Computed values

orthorhombic AgS₂ (space group No. 58) by r2SCAN meta-GGA -> theoretical band gap 0.00 eV
orthorhombic HfTb₂N₂S₂ (space group No. 64) by r2SCAN meta-GGA (remark: 4f levels left out) -> theoretical band gap 1.52 eV
BaSm2MgO5 (space group P4/mbm) by r2SCAN meta-GGA (remark: 4f moments left out) -> magnetic moment 0.00 μB per atom
monoclinic PaNdN₂Se (space group No. 10) by HSE06 hybrid DFT (remark: 4f levels left out) -> theoretical least direct gap 2.24 eV